DFT results

At the TASK level, interstitial O near the interface of amorphous Al2O3 on amorphous InGaZn4O7 (0.6 Å into the amorphous InGaZn4O7 from interface 2, bonded to 1 In + 1 O + 1 Zn at charge 0, bonded to 1 Al + 2 In + 1 Zn at charge -2) (remark: one site in one model; a metastable level in HSE06; the glass itself may hold the carrier; not converged with the cell's size; the same calculation in HSE06 missed its lab check) shows a transition level above valence band of amorphous InGaZn4O7 (0/-1) of 0.65 eV and a transition level above valence band of amorphous InGaZn4O7 (-1/-2) of 0.42 eV.